DFT results

Formula, Symmetry, Functional, Result
magnesium protactinium oxide (MgPa2O6), Pnnm, DFT-r2SCAN, hole effective mass along [100] 0.90 m₀; hole effective mass along the b axis 1.6 m₀; hole effective mass along the c axis 2.5 m₀
rubidium lithium tin fluoride (RbLi2SnF8), P-1, DFT-r2SCAN, hole mass 5° off [1−10] 9.9 m₀; hole mass 9° off [110] 21 m₀
silver lead mercury chloride (Ag2PbHgCl6), R3, r2SCAN+rVV10, valence-band hole effective mass within the ab plane 1.9 m₀; hole effective mass along the c axis 1.5 m₀
silver metaantimonate, C2/m, DFT-r2SCAN, hole mass 14° off [101] 0.59 m₀; hole mass 4° off [10−1] 2.7 m₀; hole effective mass along the b axis 22 m₀
PbCuCmSe3, Cmcm, r2SCAN+rVV10, hole effective mass along the b axis 1.2 m₀; hole effective mass along [100] 1.4 m₀; hole effective mass along the c axis 3.5 m₀
copper plutonium chloride (CuPuCl4), C2/c, r2SCAN+rVV10, hole mass 3° off [101] 15 m₀
LiC5H3O2N4·2H2O, P1, r2SCAN+rVV10, hole mass 8° off [101] 4.6 m₀; hole mass 14° off [110] 12 m₀; hole mass 17° off [1−1−1] 21 m₀
Sc2Mo3O12, Pbcn, DFT-r2SCAN, hole effective mass along the b axis 5.6 m₀; hole effective mass along the c axis 6.1 m₀; hole effective mass along [100] 14 m₀
lithium technetium bromide (LiTc2Br8), P1, r2SCAN+rVV10, effective hole mass along a direction 2° from the a axis 5.9 m₀; m_h* (8° from b*) 38 m₀
C8H8OS, P2_1/c, r2SCAN+rVV10, effective hole mass along a direction 9° from the a axis 6.0 m₀; hole effective mass at 9 degrees from the direction perpendicular to the ab plane 6.8 m₀; hole effective mass along the b axis 10 m₀
sodium zinc sulfide (Na2ZnS2), P2_1/c, DFT-r2SCAN, hole mass 13° off [101] 1.0 m₀; hole effective mass along the b axis 2.4 m₀; hole mass 2° off [10−1] 2.8 m₀
ScNb3S6, P6322, DFT-r2SCAN, valence-band hole effective mass within the ab plane 0.33 m₀; hole effective mass along the c axis 0.34 m₀
calcium yttrium bismuth selenide (CaYBiSe4), P2/m, r2SCAN+rVV10, effective hole mass along a direction 16° from the a axis 0.30 m₀; hole effective mass at 16 degrees from the direction perpendicular to the ab plane 0.76 m₀; hole effective mass along the b axis 0.91 m₀
TlCeF5, Immm, DFT-r2SCAN, hole effective mass along the c axis 1.3 m₀; hole effective mass along [100] 1.9 m₀
Mg2Cd2O3(OH)2, P-3m1, r2SCAN+rVV10, valence-band hole effective mass within the ab plane 2.0 m₀
iron palladium platinum oxide (FePdPt2O6), Cmmm, r2SCAN+U, hole effective mass along the c axis 0.51 m₀; hole effective mass along the b axis 12 m₀; hole effective mass along [100] 19 m₀